We ran DD-RSH-CAM on a ruthenium interstitial defect in monoclinic HfO2 and found that its Ru–O nearest-neighbour bond length for charge -2 is 2.01 angstrom. We ran r2SCAN meta-GGA on a ruthenium interstitial defect in tetragonal rutile SnO2 and found that its Ru–O nearest-neighbour bond length for charge +4 is 1.96 angstrom, its Ru–O nearest-neighbour bond length for charge +3 is 2.03 angstrom and its Ru–O nearest-neighbour bond length for charge +2 is 2.05 angstrom. We ran HSE06 hybrid DFT on a ruthenium substitutional on titanium in rhombohedral Pb2ZrTiO6 (space group R3m) and found that its Ru–O nearest-neighbour bond length for charge -4 is 1.88 angstrom and its distance of the Ru atom from the lattice site, charge -4 is 1.00 angstrom. We ran DD-RSH-CAM on a ruthenium substitutional on barium in tetragonal BaTiO3 (remark: the perfect host is probably unstable at 0 K) and found that its Ru–O nearest-neighbour bond length for charge -2 is 2.08 angstrom and its distance of the Ru atom from the lattice site, charge -2 is 1.73 angstrom. We ran r2SCAN meta-GGA on a ruthenium interstitial defect in quartz-type GeO2 (remark: this charge state isn't settled) and found that its Ru–O nearest-neighbour bond length for charge +4 is 1.85 angstrom and its Ru–O nearest-neighbour bond length for charge +3 is 1.92 angstrom. We ran DD-RSH-CAM on a ruthenium substitutional on titanium in anatase TiO2 and found that its Ru–O nearest-neighbour bond length for charge +4 is 1.75 angstrom, its distance of the Ru atom from the lattice site, charge +4 is 0.00 angstrom, its Ru–O nearest-neighbour bond length for charge +3 is 1.81 angstrom, its distance of the Ru atom from the lattice site, charge +3 is 0.10 angstrom, its Ru–O nearest-neighbour bond length for charge +2 is 1.85 angstrom and its distance of the Ru atom from the lattice site, charge +2 is 0.09 angstrom. We ran HSE06 hybrid DFT on a ruthenium substitutional on titanium in macedonite (PbTiO3) and found that its Ru–O nearest-neighbour bond length for charge -2 is 2.07 angstrom and its distance of the Ru atom from the lattice site, charge -2 is 0.37 angstrom. We ran HSE06 hybrid DFT on interstitial Ru in ferroelectric LiNbO3 (space group R3c) and found that its Ru–O nearest-neighbour bond length for charge +6 is 1.78 angstrom, its Ru–O nearest-neighbour bond length for charge +5 is 1.91 angstrom and its Ru–O nearest-neighbour bond length for charge 0 is 2.03 angstrom. When a ruthenium substitutional on lanthanum in A-type La2O3 is calculated with r2SCAN meta-GGA, the Ru–O nearest-neighbour bond length for charge -3 is 2.11 angstrom and the distance of the Ru atom from the lattice site, charge -3 is 1.30 angstrom. We ran DD-RSH-CAM on a ruthenium substitutional on zirconium in monoclinic ZrO2 (space group P21/c) and found that its Ru–O nearest-neighbour bond length for charge 0 is 1.91 angstrom, its distance of the Ru atom from the lattice site, charge 0 is 0.26 angstrom, its Ru–O nearest-neighbour bond length for charge -1 is 1.99 angstrom, its distance of the Ru atom from the lattice site, charge -1 is 0.25 angstrom, its Ru–O nearest-neighbour bond length for charge -2 is 2.05 angstrom and its distance of the Ru atom from the lattice site, charge -2 is 0.33 angstrom. We ran r2SCAN meta-GGA on a ruthenium substitutional on aluminum in sapphire (Al2O3) and found that its Ru–O nearest-neighbour bond length for charge +2 is 1.90 angstrom, its distance of the Ru atom from the lattice site, charge +2 is 0.04 angstrom, its Ru–O nearest-neighbour bond length for charge +1 is 1.94 angstrom, its distance of the Ru atom from the lattice site, charge +1 is 0.05 angstrom, its Ru–O nearest-neighbour bond length for charge 0 is 2.01 angstrom and its distance of the Ru atom from the lattice site, charge 0 is 0.02 angstrom. When a ruthenium substitutional on aluminum in YAG (Y3Al5O12) (on the 16a site with 6 O neighbours at a mean 1.92 Å) is calculated with HSE06 hybrid DFT, the Ru–O nearest-neighbour bond length for charge +2 is 1.93 angstrom, the distance of the Ru atom from the lattice site, charge +2 is 0.00 angstrom, the Ru–O nearest-neighbour bond length for charge +1 is 1.98 angstrom, the distance of the Ru atom from the lattice site, charge +1 is 0.00 angstrom, the Ru–O nearest-neighbour bond length for charge 0 is 2.03 angstrom and the distance of the Ru atom from the lattice site, charge 0 is 0.00 angstrom.